Simulation summary

AlGeP (P3m1), N(P), site 1b at 1/3 2/3 0.08, in the growth that favours it most by r²SCAN with HSE06 band edges → defect formation energy at mid-gap 2.05 eV
Sr5SeS4 (C2/m), Vac(Sr), site 2a at 0 0 0, in the growth that favours it most by r²SCAN+rVV10 with HSE06 band edges → defect formation energy at mid-gap 1.37 eV